[GGA-PBEsol] SrCaCd2 in No. 225, on the lattice of SrCaAg2: intrinsic resistivity at 300 K = 17.0 μΩ-cm
[GGA-PBEsol] LuRuIn5 in P4/mmm: intrinsic resistivity at 300 K = 19.3 μΩ-cm
[r²SCAN] BaCaIrGa in R3m: intrinsic resistivity at 300 K = 93.3 μΩ-cm
[GGA-PBEsol] La3O2S in No. 164: intrinsic resistivity at 300 K = 23.2 μΩ-cm